compound; symmetry; system; functional; result
Sr4RuIrO8; C2/m; -2% biaxial strain in the (010) plane; PBEsol; "a-axis length 12.95 Å; unit-cell edge length b 3.947 Å; lattice parameter c 7.592 Å; ρ 6.910 g/cm^3; average nearest-neighbour interatomic distance 2.074 Å; minimum first-shell coordination distance d_min of Ru 1.886 Å"
Co2Mn2N; #123; +2% biaxial strain in the (110) plane; PBEsol; "a-axis length 3.731 Å; lattice parameter c 3.731 Å; ρ 7.734 g/cm^3; average nearest-neighbour interatomic distance 2.012 Å; minimum first-shell coordination distance d_min of Co 1.866 Å; d_max from Co to its first coordination shell 2.679 Å"
Sn2LaKO6; #123; +0.5% biaxial strain in the (001) plane; PBE; "a-axis length 4.118 Å; lattice parameter c 8.242 Å; ρ 6.076 g/cm^3; average nearest-neighbour interatomic distance 2.215 Å; minimum first-shell coordination distance d_min of Sn 2.033 Å; d_max from Sn to its first coordination shell 2.088 Å"
GeHf2O6; #21; -; PBE; "a-axis length 6.074 Å; unit-cell edge length b 10.19 Å; lattice parameter c 6.570 Å; ρ 4.292 g/cm^3; average nearest-neighbour interatomic distance 1.852 Å"
Sn2Cu3Ni3; #38; +3.6% biaxial strain in the (001) plane; PBEsol; "a-axis length 4.399 Å; unit-cell edge length b 5.546 Å; lattice parameter c 8.882 Å; ρ 9.260 g/cm^3; average nearest-neighbour interatomic distance 2.539 Å; minimum first-shell coordination distance d_min of Cu 2.502 Å"
PtCo4Fe5; #123; -; PBEsol; "a-axis length 2.753 Å; lattice parameter c 15.11 Å; ρ 10.29 g/cm^3; average nearest-neighbour interatomic distance 2.439 Å"
WSSe; -; freestanding sheet, +1% uniaxial strain in its plane, at right angles to a shortest lattice vector; PBEsol; "a-axis length 3.203 Å; unit-cell edge length b 5.606 Å; average nearest-neighbour interatomic distance 2.442 Å; geometric thickness (center to center of the outermost atoms) 3.372 Å; minimum first-shell coordination distance d_min of Se 2.522 Å; d_max from Se to its first coordination shell 2.536 Å"
KNi2Pb9; P6/mmm; -; PBE; "a-axis length 9.731 Å; lattice parameter c 4.486 Å"